## tetragonal NaInSe₂ (I4₁/amd, tetragonal)
r2SCAN results
ε_elec from r2SCAN: 7.82

## FeScSb2O6 (Pc)
r2SCAN+U+rVV10 results
net magnetic moment μ: 0.00 Bohr magnetons per atom

## ZrRh4Ir (F-43m)
the RPA on the bulk modulus (on r2SCAN's orbitals) results
RPA bulk modulus: 242 GPa

## triclinic CaAl₂TaS₆ (P-1, triclinic)
r2SCAN results
formation enthalpy: -1.47 eV atom⁻¹